Calculations on the point defect Cl(i) in cubic BN (charge +1) with PBEsol (remark: from a small supercell, whose images affect the defect strongly; rough, as its distortion may be an artifact of one k-point) yield a distance from Cl to B (the nearest B) of 1.59 Å, a distance from Cl to N (the nearest N) of 1.65 Å and a distance from Cl to N (the 2nd nearest N) of 1.71 Å.
With r²SCAN on r²SCAN+rVV10 geometries, we obtain for an O atom (in a molecule with no bond to the surface; bonded to C; one of 2 alike) of intact adsorbed RuCpEt(CO)2 on α-cristobalite SiO2(101) with 4.9 Q³ silanols/nm² (coverage 0.61 per nm²) a Bader charge of O (ground state) of -1.16 e, a Bader charge of O (with the core hole, counting its charge) of -0.68 e, an adsorbate's gain of Bader electrons with the core hole (which overstates the charge transfer) of 0.05 and a range of the initial-state O 1s shifts over the like atoms (highest less lowest) of 0.14 eV.
With RPBE, we obtain for Ge-for-Al substitution at the Σ5 (310)[001] STGB of θ-CuAl2 (one solute atom per 0.91 nm²) (remark: not checked against measurements) a Rice-Wang change in the work of separation per solute atom (negative if embrittling) (solute at its most stable site on either fracture surface) of -0.53 eV.
With BEEF-vdW + harmonic transition-state theory on rescaled rev-vdW-DF2 geometries and vibrations, we obtain for outward diffusion of N at the Si/Ti-terminated Ti5Si3(0001) surface (2.1 N atoms/nm², from its most stable site 2.15 to 4.3 Å deep to that up to 2.15 Å deep) (remark: not checked against measurements) a log10 of the rate constant in s⁻¹ (200 °C) of -21.4, a log10 of the rate constant in s⁻¹ (300 °C) of -15.4 and a log10 of the rate constant in s⁻¹ (400 °C) of -11.1.
Calculations on an ordered monolayer of the alcohol C12H26O (R-OH → RO* + H*, R = dodecyl, H* on a surface anion) on bare AlN(10-10) (3.24 molecules per nm², 1 per cell) with r²SCAN+rVV10 on rev-vdW-DF2 geometries (remark: not checked against measurements) yield a reaction energy per molecule (from the uncoated surface and the gas, negative if favourable) of -4.24 eV.
With HSE06 on r²SCAN geometries, we obtain for an H atom (neighbours In at 1.95 Å (which has 5 O), In at 2.07 Å (5 O); nearest O at 2.81 and 2.94 Å) at an O vacancy holding one H (charge -1; as H on metal; the missing O was bonded to 3 In; nearest metals In at 2.1 Å, In at 2.2 Å, In at 2.3 Å, Zn at 3.1 Å and Zn at 3.2 Å) in amorphous In-Zn mixed oxide with a molar In-to-Zn ratio of 1:1 (remark: such values missed their lab check, which had only other elements; a learned potential made the glass; it may ionize in a larger cell; metals trap two of the electrons, and in HSE06 such forms are almost never as stable as charge +1) a quadrupole coupling C_Q of ²H of 0.052 MHz and a field-gradient asymmetry η of 0.08.
Calculations on a metal with a share of the trapped electrons at interstitial H (charge -1; with two electrons trapped on metals) in amorphous phase of In-Ga-Zn-O with 1:1:2 cation stoichiometry with HSE06 on r²SCAN geometries (remark: such values missed their lab check, which had only other elements; a learned potential made the glass; most sites may ionize in a larger cell; some sites aren't minima in HSE06; most sites include a lasting rearrangement of the glass; most sites are probably less stable than at charge +1) yield a size of the quadrupole coupling C_Q of ¹¹⁵In (mean over 29 sites where that is In) of 300 MHz, a size of the quadrupole coupling C_Q of ¹¹⁵In (lowest of 29 sites where that is In) of 93 MHz, a size of the quadrupole coupling C_Q of ¹¹⁵In (highest of 29 sites where that is In) of 438 MHz, a scatter (1σ) of the size of the quadrupole coupling C_Q of ¹¹⁵In (over 29 sites where that is In) of 101 MHz, a size of the quadrupole coupling C_Q of ¹¹⁵In (mean over the 9 sites where it's bonded to 3 O) of 332 MHz and a size of the quadrupole coupling C_Q of ¹¹⁵In (mean over the 14 sites where it's bonded to 4 O) of 308 MHz.
With r²SCAN on HSE06 geometries, we obtain for the (Si(Hf)–Ti(Hf)) defect complex in ferroelectric orthorhombic HfO2 (charge +1, spin 1/2, about C1 symmetry, nucleus: Si with 6 O at 1.77 to 1.86 Å, part of the defect, 1.83 Å from the atom with the most spin) (remark: a lower, rearranged state exists; the electron may be partly the host's own; the isotropic part lacks core polarization) an isotropic ²⁹Si hyperfine coupling a of 25.8 MHz and an axial ²⁹Si hyperfine coupling b (A∥ = a + 2b) of -0.22 MHz.
Calculations on the removal of one surface atom as Co(g) on initially bare Co(0001), after adsorbing 1.6 H per nm² (0.63 nm² cell) with rev-vdW-DF2//r²SCAN+rVV10 (remark: not checked against measurements; an upper bound) yield a removal energy (at the easiest site found, with any ligands taken from the surface) of 6.41 eV.
Calculations on the band of the antisymmetric N-C stretch of CH3 bonded to N (mixed with the rock of CH3 bonded to N; the higher in wavenumber of 2 such; 4 modes per cell) at the reacting site after the step Hf(NMe2)4 → Hf(NMe2)3* + NMe2* on p(2×2) asymmetric-dimer phase of bare Ge(100) (1.3 nm² cell) with r²SCAN+rVV10 (remark: not checked against measurements; the product may have lower forms) yield an infrared intensity (per cell, field normal to the surface) of 18 km/mol.
With HSE06+D3(BJ), we obtain for substitutional S on the O site near the interface of amorphous HfO2 on monolayer MoS2 (5.5 Å into the amorphous HfO2 from interface 2, at a site bonded to 3 Hf) (remark: one site in one model; one charge is only metastable; not converged with the cell's size; its depth differs with its charge; this method missed its lab check; includes rebonding) a mass-weighted displacement ΔQ between the charge states (+2/+1) of 25.6 amu^½ Å.
With r2SCAN, we obtain for wurtzite Zn0.67Mg0.33O alloyed with Ca at 16.7% of the cation sites (stress-free, one quasi-random Zn24Mg16Ca8O48 cell) (remark: not checked against measurements) a static permittivity perpendicular to c (at fixed strain) of 7.28 and a static permittivity along c (at fixed strain) of 8.87.
Calculations on C on O's site with added H near the interface of amorphous SiO2 on amorphous InGaZnO4 (6.7 Å into the amorphous InGaZnO4 from interface 2) with HSE06 (remark: one site in one model; includes a wider rearrangement of the stack; an unsure charge correction; its depth differs with its charge; the passivant doesn't stay bonded at the defect; a nearby site is lower; a lower state of another sort isn't counted; not checked against measurements) yield a binding energy (positive if bound) relative to a free H atom (Fermi level at the VBM of amorphous InGaZnO4) of 5.28 eV, a binding energy (positive if bound) relative to a free H atom (Fermi level at mid-gap of amorphous InGaZnO4) of 3.97 eV and a binding energy (positive if bound) relative to a free H atom (Fermi level at the CBM of amorphous InGaZnO4) of 2.66 eV.
Calculations on vacancy-assisted yttrium migration in Ta2C (P-3m1) (on Ta's site, paired with a vacancy of Ta) with optB86b-vdW on r²SCAN geometries (remark: not checked against measurements; activation energies built on it missed their lab check) yield a migration barrier (within the (001) plane) of 4.03 eV, a upper bound on the migration barrier (in all three dimensions) of 6.38 eV and a top of the highest hop in which the guest moves (above the lowest guest-vacancy pair) of 3.06 eV.
Calculations on vanadium substituting for magnesium in rutile MgF2 (in the growth that favours it most, with chemical potentials relative to the elements of 0 eV for V and -2.34 eV for Mg) with r²SCAN with HSE06 band edges (remark: the defect may not keep this charge in a larger cell; not checked against measurements) yield a formation energy with Fermi level at valence band top (charge -1) of 10.25 eV.
With RPBE, we obtain for the Ge_2Si≡Ge• defect near the interface of SiO2 on unstrained Si0.25Ge0.75(001) (0.5 Å into the Si0.25Ge0.75 from interface 2, total charge 0, reaction: Ge• + HF → Ge-F + H) (remark: one path at one site in one model; not checked against measurements) a reaction energy (final less initial state) of 1.63 eV.
With optB86b-vdW, we obtain for a bilayer of GaSe-type GaInTe2 (Te-Ga-In-Te from the bottom) in AbbA BaaB stacking (sites lettered from the bottom, anions in capitals) (remark: not checked against measurements; sensitive to the choice of valence shells) an interlayer spacing between the facing atomic planes of 3.358 Å.
With PBEsol on r²SCAN geometries, we obtain for the point defect Sn(C) in NbC (Fm-3m) (remark: not checked against measurements; the ideal crystal is unstable in this method) a solution energy (against bulk Sn and diamond) of 7.04 eV.
Calculations on the (Mn(Ga)–V(N)) defect complex in wurtzite GaN (charge +3, spin 2, about Cs symmetry, nucleus: Ga with 4 N at 1.92 to 1.98 Å, 2.97 Å from the atom with the most spin, mean of 2 alike) with DD-PBE0 on HSE06 geometries (remark: the isotropic part lacks core polarization) yield an isotropic ⁶⁹Ga hyperfine coupling a of 11.8 MHz and an axial ⁶⁹Ga hyperfine coupling b (A∥ = a + 2b) of 1.28 MHz.
Calculations on antipolar orthorhombic Pbca HfO2 with a neodymium cation fraction of 6.25% and a compensating oxygen-vacancy concentration of 1.56% of O sites (clamped to the polar phase's (111) plane at 0% biaxial strain, in its own lowest orientation, one quasi-random Hf30Nd2O63 cell) with PBEsol (remark: not checked against measurements) yield an energy relative to the polar Pca21 film of -10.3 meV per formula unit.
Calculations on dissolved Os in ScAl (Pm-3m) (rich limits set by the pure elements or spontaneous vacancies, ignoring other compounds) with PBEsol on r²SCAN geometries (remark: the same calculation in r2SCAN missed its lab check; this route is in doubt) yield an equilibrium activation energy of diffusion by Sc vacancies, from its most stable site (Sc-rich) of 5.00 eV and an equilibrium activation energy of diffusion by Sc vacancies, from its most stable site (Al-rich) of 2.20 eV.
Calculations on the (Ti(Hf)–H(i)) defect complex in ordered Hf0.5Zr0.5O2 (Pc) (polar orthorhombic phase, Hf and Zr in alternate (001) planes, charge 0, spin 1/2, about C1 symmetry, nucleus: Zr with 7 O at 2.04 to 2.26 Å, 3.33 Å from the atom with the most spin) with r²SCAN on HSE06 geometries (remark: hardly checked against measurements for such a metal; the isotropic part lacks core polarization; in a test radical the isotropic part was over 25% off the all-electron value) yield an axial ⁹¹Zr hyperfine coupling b (A∥ = a + 2b) of 0.22 MHz.
With r²SCAN+rVV10, we obtain for the reaction Si3H8(g) → Si3H7* + H* (dissociative adsorption) at the two atoms of one dimer (bare Si and bare Si) on 2×1-reconstructed Si(001) with all other surface sites terminated by Cl (2.36 nm² cell) a zero-point correction to the activation barrier (from the adsorbed state) of -0.02 eV, a zero-point correction to the transition-state energy (relative to the separated reactants) of 0.01 eV, a zero-point correction to the adsorption energy before reaction of 0.03 eV and a zero-point correction to the reaction energy (from the separated reactants to the product) of 0.05 eV.
Calculations on Ir in place of one Ni atom 2.0 Å below the ferromagnetic Ni(111) surface with RPBE on rescaled rev-vdW-DF2 geometries (remark: the same calculation in rev-vdW-DF2 missed its lab check on pure metals) yield a substitution energy (Ir taken from solid Ir, Ni returned to ferromagnetic solid Ni) of 0.10 eV and a segregation energy (from the like site 4.0 Å deep, negative if this site is favored) of 0.05 eV.
With r²SCAN with semicore states, we obtain for an In atom (bonded to 6 O at 2.08 to 2.28 Å) in amorphous phase of In-Ga-Zn-O with 2:3:1 cation stoichiometry (defect-free, quenched sample 4) (remark: such values missed their lab check, which had only other elements; a learned potential made the glass) a quadrupole coupling C_Q of ¹¹⁵In of 232 MHz.
With r²SCAN ΔSCF on r²SCAN+rVV10 geometries, we obtain for a surface O atom (bonded to H and Ti, and to Mo of the adsorbate; donating an H bond to O; 0.1 Å above the adsorbate-free surface's top heavy atom) beside intact adsorbed MoOCl4 on hydroxylated anatase TiO2(001) surface (4.7 terminal OH/nm²) (coverage 0.78 per nm²) (remark: its lab check passed, but had no case like this; the real surface's full reconstruction is left out) a core-level O 1s binding energy (from the vacuum level of the adsorbate-free surface, calibrated to one measured line) of 536.54 eV, a core-level O 1s binding-energy shift (relative to the substrate's own line) of 0.88 eV, an initial-state part of the O 1s shift (relative to the substrate's own line) of 0.00 eV and a final-state (screening) part of the O 1s shift (relative to the substrate's own line) of 0.88 eV.
Calculations on Ir on In's site in InAl3As4 (P-43m) (an ordered alloy) with r²SCAN with HSE06 band edges (remark: spin-orbit coupling matters here, and is left out; less sure for a partly filled d or f shell) yield a transition level above valence band (+2/+1) of 0.31 eV, a transition level below conduction band (+2/+1) of 1.84 eV, a transition level above valence band (+1/0) of 0.87 eV, a transition level below conduction band (+1/0) of 1.28 eV, a transition level above valence band (0/-1) of 1.21 eV and a transition level below conduction band (0/-1) of 0.94 eV.
Calculations on the point defect Tc(Ti) in tetragonal SrTiO3 (charge +1, spin 1, about C1 symmetry, nucleus: Ti with 6 O at 1.89 to 2.01 Å, 3.91 Å from the atom with the most spin) with HSE06 (remark: hardly checked against measurements for such a metal; some of the distortion may be the host's own) yield a principal ⁴⁷Ti hyperfine value (smallest in size) of 0.90 MHz, a principal ⁴⁷Ti hyperfine value (middle in size) of 1.06 MHz, a principal ⁴⁷Ti hyperfine value (largest in size) of 1.06 MHz and a core-polarization part of the isotropic ⁴⁷Ti hyperfine coupling of 0.33 MHz.
With r²SCAN+rVV10 with HSE06 band edges, we obtain for Pb on Ga's site in GaAlSb2 (P-4m2) (an ordered alloy, with the pure elements as reservoirs) (remark: not checked against measurements) a formation energy with Fermi level in mid gap of 1.13 eV and a most stable charge with Fermi level in mid gap of 1 e.
Calculations on MoF6* → MoF5* + F* on Mo(321) precovered with 10.8 NH/nm² (1.11 nm² cell) with harmonic transition-state theory on r²SCAN+rVV10//rev-vdW-DF2 (remark: the same calculation in rev-vdW-DF2 missed its lab check on clean surfaces' barriers; the layer rearranges into a higher form than its reference, and a lower one may exist; may be too fast, as any rise to the separated fragments isn't counted; further bonds break past the saddle) yield a log10 of the forward rate constant in s⁻¹ (200 °C) of -1.7, a log10 of the forward rate constant in s⁻¹ (300 °C) of 0.5, a log10 of the forward rate constant in s⁻¹ (400 °C) of 2.1 and a log10 of the reaction probability per collision from the gas (300 °C, if the layer doesn't block it) of 0.0.
Calculations on the (Cu(Zn)–Na(Zn)) defect complex in wurtzite ZnO (charge -1, Cs symmetry) with PBEsol at r²SCAN's lattice yield a mean distance from Na to 4 O neighbours (for the defect's Na) of 2.203 Å.
With HSE06-D3(BJ)//r²SCAN+rVV10, we obtain for the reaction O-H* + SiH(NMe2)3 → O-SiH(NMe2)2* + HNMe2 (first ligand exchange) on hydroxylated alpha-Al2O3(0001) (5.1 terminal and 5.1 bridging OH per nm²) (1.37 nm² cell) (remark: r2SCAN+rVV10 missed its lab check on barriers; a lower path may exist) an activation barrier (from the adsorbed state) of 1.03 eV, a transition-state energy (relative to the separated reactants) of -0.06 eV, a reverse barrier (from the adsorbed products) of 1.57 eV and an overall barrier (largest rise from any state to a later one, desorption included) of 1.03 eV.